Calculated properties

When a Cu–C defect pair (Cu_i–C_O) in alpha-Al2O3 (charge -1, atom: C with 4 Al at 1.86 to 1.95 Å and 1 Cu at 1.89 Å, part of the defect) is calculated with r2SCAN meta-GGA, the ground-state Bader charge of C is -2.63 e.
When a C atom (bonded to H and C, and to Si of the surface) of intact adsorbed dicobalt hexacarbonyl tert-butylacetylene on pristine β-Si3N4(0001) (adsorption density 0.67 nm⁻²) is calculated with r2SCAN on r2SCAN+rVV10 geometries (remark: the surface is metastable, as it has a lower form; partly dissociated, with a bond stretched by over 18%; at best metastable, as a reacted form is lower; a bond of the surface opens), the Bader charge on C in the ground state is -0.85 e, the Bader charge on core-ionised C, counting the hole's positive charge is -1.60 e and the adsorbate's uptake of Bader electrons in response to core ionisation (overstates the charge transfer) is 0.40.
We ran r2SCAN meta-GGA on an additional C atom in a-Ta50Si20N30 (in one cell, at the highest saddle of the easiest endless path, with nearby atoms Ta 1.98, Si 1.99, Ta 2.05, Ta 2.23 Å away) (remark: a learned potential made the glass) and found that its partial charge on carbon from Bader analysis is -1.81 e, its estimated carbon partial volume v_C is 6.6 Å3 and its max. displacement u_max of the host atoms (reached by Ta) is 0.46 Å.
When a C atom (in CO2; bonded to 2 O, and to Si of the surface) of reacted CO2 (inserted into a surface Si-Si bond) on NH2/H-terminated Si(100)-(2×1) (one of each per dimer, all NH2 on the same side of the dimer row) (adsorption density 0.85 nm⁻²) is calculated with r2SCAN on r2SCAN+rVV10 geometries (remark: other products may be lower; less sure, as electrons probably drifted into a level that the hole pulls down), the Bader charge on core-ionised C, counting the hole's positive charge is 0.23 e and the adsorbate's uptake of Bader electrons in response to core ionisation (overstates the charge transfer) is 0.59.